Calculated properties

Crystal & Space group & Case & Theory & Cell length a [Å] & c lattice constant [Å] & Density ρ [g/cm^3] & Nearest-neighbor distance averaged over all atoms [Å] & Shortest La–neighbor distance in the first coordination shell [Å] & Longest La–neighbour distance in the first coordination sphere [Å] \\
\hline
LaCuGe & P-6m2 & +0.75% biaxial strain parallel to (0001) & r²SCAN & 4.271 & 4.232 & 6.834 & 2.727 & 3.249 & 3.249 \\